{"formula": "Ag2GeSiTe4", "sg": "Fmm2, No. 42", "xc": "PBEsol", "formation energy [eV/atom]": 0.02}
{"formula": "Si4C3Ge", "sg": "Pmc21, No. 26", "xc": "r2SCAN", "volume [Å³/atom]": 12.5}
{"formula": "Rb2MgFeH6", "sg": "P-3m1", "case": "(11-20) surface, 6.0 Å film", "xc": "PBEsol", "surface energy [J/m2]": 0.29}
{"formula": "ilmenite-type CaSnO3", "case": "Ru substitutional on Sn (Ru_{Sn}), 1/8 substitution", "xc": "HSE06", "computed gap between filled and empty levels [eV]": 2.332, "net spin moment of the cell [μB]": 2, "largest spin moment on one atom [μB]": 1.382}
{"formula": "BaFe2Si2(101)", "sg": "I4/mmm, No. 139", "case": "7.6 Å thick film", "xc": "LDA", "remark": "doubtful: it includes the strain energy of another functional's geometry", "surface energy [J/m2]": 1.42}
{"formula": "SrFeB(100)", "sg": "P4/nmm, No. 129", "case": "9.2 Å thick film", "xc": "optB88-vdW", "density of states within about 0.2 eV of the Fermi level [states/eV per atom]": 0.814, "spin polarisation near the Fermi level [%]": -29.76, "largest spin moment on one atom [μB]": 0.784}
{"formula": "FeNi4Al3", "sg": "Cmmm, No. 65", "xc": "PBEsol", "remark": "not the ground state", "shear modulus (Hill average) [GPa]": 61.24, "Young's modulus (Hill average) [GPa]": 164.8, "highest zone-centre vibration of the computed cell [cm⁻¹]": 362.4, "Poisson's ratio (Hill average)": 0.345, "longitudinal speed of sound in a polycrystal [km/s]": 6.226, "transverse speed of sound in a polycrystal [km/s]": 3.025}
{"formula": "Fe2NiPt4In", "sg": "Fmmm, No. 69", "xc": "PBEsol", "formation energy [eV/atom]": -0.24}
{"formula": "BaAu2SiSe4(001)", "sg": "I222, No. 23", "case": "12.4 Å thick film", "xc": "PBEsol+D3(BJ)", "computed band gap [eV]": 1.35}
{"formula": "ZrVSnSe6", "sg": "Cm, No. 8", "case": "2D sheet, 2 layers thick", "xc": "HSE06+D3(BJ)", "computed band gap [eV]": 0.00}
{"formula": "Ir2Co(100)", "sg": "C2/m, No. 12", "case": "18.6 Å thick film", "xc": "r2SCAN", "surface energy [J/m2]": 2.96}
{"formula": "CoAlCl6", "case": "neutral vacancy on the Cl sublattice (V_{Cl}) in a sheet, 32-atom host supercell", "xc": "PBEsol", "remark": "doubtful", "electron affinity [eV]": 5.49}
{"formula": "Al6P5Sb(100)", "sg": "C2, No. 5", "case": "17.7 Å thick film", "xc": "r2SCAN", "surface energy [J/m2]": 1.00}
{"formula": "CsK2Au3Sb2", "sg": "R-3m", "case": "neutral Cs-on-K antisite, 32-atom cell", "xc": "mTASK", "computed widest gap near the Fermi level [eV]": 1.877, "computed gap between filled and empty levels [eV]": 1.877}
{"formula": "ZrTiGe", "sg": "P-62m, No. 189", "xc": "PBEsol", "bulk modulus [GPa]": 143}
{"formula": "Y2Pt3ZnGa4", "sg": "C222, No. 21", "case": "Cu substitutional on Pt (Cu_{Pt}) (4-fold site), 1/9 substitution", "xc": "PET-OMat-S (machine-learned potential)", "substitution energy [eV]": 1.28}
{"formula": "Cs2MgFeH6", "sg": "P-3m1", "xc": "PET-OMat-S (machine-learned potential)", "volume [Å³/atom]": 17.0}
{"formula": "BiSb3Se4Te2", "sg": "Cm", "case": "sheet, 2 layers", "xc": "HSE03", "remark": "doubtful", "electron affinity [eV]": 4.60}
{"formula": "InGa2As3", "sg": "C2221", "case": "Si substituting for Ga (site 1 of 2), 1 in 8", "xc": "HSE06", "computed widest gap near the Fermi level [eV]": 0.654, "computed gap between filled and empty levels [eV]": 0.000}
{"formula": "Ca2Cu2Ga(010)", "sg": "C2/c, No. 15", "case": "11.1 Å thick film", "xc": "HSEsol", "density of states within about 0.2 eV of the Fermi level [states/eV per atom]": 0.474}
{"formula": "HfPtPd2(100)", "sg": "I4/mmm, No. 139", "case": "7.9 Å thick film", "xc": "r2SCAN", "mean distance to the nearest neighbour [Å]": 2.713, "distance between the film's outermost nuclei [Å]": 5.956, "shortest distance between two atoms [Å]": 2.674}
{"formula": "Sc6FeSe2", "sg": "P-62m, No. 189", "xc": "r2SCAN", "volume [Å³/atom]": 19.5}
{"formula": "Sc3Sb2S", "sg": "P-3m1, No. 164", "case": "neutral vacancy on the S sublattice (V_{S}), 24-atom host supercell", "xc": "r2SCAN", "mean outward shift of the defect site's first shell of neighbours [Å]": 0.066, "largest shift of a host atom [Å]": 0.071}
{"formula": "MoSi2-type Cr2Al", "case": "Re substitutional on Cr (Re_{Cr}), 1/18 substitution", "xc": "PBEsol", "density of states within about 0.4 eV of the Fermi level [states/eV per atom]": 0.755}